Within DFT (r2SCAN), a neutral As vacancy in Tl3AsSe3 (R3m) (28-atom cell, from the pure elements) is found to have a defect formation energy of 1.85 eV.
Within DFT (LDA), a neutral V vacancy in tetragonal scheelite BiVO4 (I41/a) (24-atom cell, from the pure elements) (remark: doubtful: it includes the strain energy of another functional's geometry) is found to have a defect formation energy of 15.85 eV.
N_i^{0} in tetragonal CHfNZr (P4/mmm, tetragonal) (32-atom cell, from the pure elements) was studied in PET-OMat-S (machine-learned potential), where its defect formation energy equals 2.91 eV.
Within DFT (LDA), V_Ba^{0} in trigonal Ba3N (P-31m, trigonal) (24-atom cell, Ba-rich) is found to have a defect formation energy of 1.73 eV.
V_C^{0} (next to 6 Hf) in monoclinic ordered Hf0.8Zr0.2C (C2/m, monoclinic) (30-atom cell, from the pure elements) was studied in PET-OMat-S (machine-learned potential), where its defect formation energy equals 1.15 eV.
A neutral Ge vacancy (site 1 of 5) in Ge5Si3 (P3m1) (32-atom cell, Si-rich) was studied in DFT-PBEsol, where its defect formation energy equals 2.50 eV.
Within MACE-MPA-0 (machine-learned potential), V_Mg^{0} in orthorhombic magnesium telluride (MgTe) (Cmc2_1, orthorhombic) (under +1.5% of biaxial strain in the (10-10) plane, 32-atom cell, Mg-rich) is found to have a defect formation energy of 2.15 eV.
Within DFT-PBE, a neutral Ti vacancy in LiTi2S4 (Fd-3m) (28-atom cell, from the pure elements) (remark: doubtful: it includes the strain energy of another functional's geometry) is found to have a defect formation energy of 4.21 eV.
Within PET-MAD-S 1.6 (machine-learned potential), V_Cu^{0} in tetragonal CuMgO2 (I4_1/amd, tetragonal) (32-atom cell, from the pure elements) is found to have a defect formation energy of 1.11 eV.
Within DFT-PBE, a neutral Al interstitial in wurtzite AlN (P63mc) (under +1% of biaxial strain in the (0001) plane, 36-atom cell, Al-rich) (remark: doubtful: it includes the strain energy of another functional's geometry) is found to have a defect formation energy of 10.20 eV.
Te_Se^{0} in trigonal S2SeSnTeW (P3m1, trigonal) (24-atom cell, from the pure elements) was studied in PET-OMAD-S (machine-learned potential) (remark: doubtful: it includes the strain energy of another functional's geometry), where its defect formation energy equals 0.85 eV.
Within PET-OMat-S (machine-learned potential), B_i^{0} in B20 cobalt monosilicide (P2_13, cubic) (32-atom cell, Co-rich) is found to have a defect formation energy of 2.96 eV.
Within WC, Na_Bi^{0} in tetragonal BiNa (P4/mmm, tetragonal) (32-atom cell, Bi-rich) (remark: doubtful: it includes the strain energy of another functional's geometry) is found to have a defect formation energy of 0.98 eV.
Within DFT (r2SCAN), V_O^{0} (next to 2 Hf and 1 Ti) in orthorhombic ordered Hf0.5Ti0.5O2 (P2_12_12, orthorhombic) (24-atom cell, from the pure elements) (remark: doubtful) is found to have a defect formation energy of 6.64 eV.
V_Ca^{0} in hexagonal calcium selenate (CaSeO4) (P6_222, hexagonal) (36-atom cell, from the pure elements) was studied in MACE-MPA-0 (machine-learned potential), where its defect formation energy equals 10.38 eV.
Within PET-OMAD-S (machine-learned potential), Al_Mo^{0} in A15 AlMo3 (Pm-3n, cubic) (32-atom cell, Mo-rich) is found to have a defect formation energy of 1.56 eV.
Within MACE-MPA-0 (machine-learned potential), Mg_Ge^{0} (site 2 of 2) in rhombohedral ordered Mg0.5Zn0.5GeO3 (R3, rhombohedral) (40-atom cell, from the pure elements) is found to have a defect formation energy of 1.02 eV.
A neutral Co vacancy in Co (Fm-3m) (27-atom cell, from the pure elements) was studied in DFT-PBE (remark: doubtful: it includes the strain energy of another functional's geometry), where its defect formation energy equals 1.59 eV. Experimentally, Co (fcc, Fm-3m) has a vacancy formation energy of 1.25 eV (polycrystal, 833 to 1333 K, inferred from quenched-in internal friction, attribution to single vacancies uncertain, quenching).
Within PET-OMat-S (machine-learned potential), P_Ga^{0} in trigonal As2GaIn2P (P3m1, trigonal) (24-atom cell, from the pure elements) is found to have a defect formation energy of 1.82 eV.
Within rev-vdW-DF2, V_B^{0} (site 2 of 2) in hexagonal boron nitride (BN) (P-6m2, hexagonal) (36-atom cell, N-rich) is found to have a defect formation energy of 7.33 eV.
Hf_Zr^{0} in monoclinic ordered Hf0.5Zr0.5H2 (C2/m, monoclinic) (24-atom cell, from the pure elements) was studied in RPBE (remark: doubtful: it includes the strain energy of another functional's geometry), where its defect formation energy equals 0.29 eV.
Within DFT (r2SCAN), V_Co^{0} (next to 6 Co, 4 Mn and 2 Ni) in orthorhombic Co2MnNi (Pmm2, orthorhombic) (32-atom cell, from the pure elements) (remark: doubtful: it includes the strain energy of another functional's geometry) is found to have a defect formation energy of 1.46 eV.
Within MACE-MPA-0 (machine-learned potential), a neutral P vacancy (site 2 of 3) in Nb4AsP3 (Cm) (24-atom cell, from the pure elements) is found to have a defect formation energy of 3.45 eV.
Within optB88-vdW, V_Al^{0} in hexagonal AlAsC2Ti4 (P-6m2, hexagonal) (32-atom cell, from the pure elements) (remark: doubtful: it includes the strain energy of another functional's geometry) is found to have a defect formation energy of 2.77 eV.